Computed values

According to GGA-PBEsol, a neutral Co vacancy (V_Co) (site 3 of 3) in Co5Fe9Mn2 (space group No. 123) (32-atom simulation cell, with respect to the elemental phases) has a ΔEf of 2.07 eV.

According to r²SCAN, a neutral Mg vacancy (V_Mg) (site 1 of 2) in ordered Mg0.75Cd0.25F2 (space group No. 65) (24-atom simulation cell, with respect to the elemental phases) (remark: doubtful: it includes the strain energy of another functional's geometry) has a ΔEf of 13.35 eV.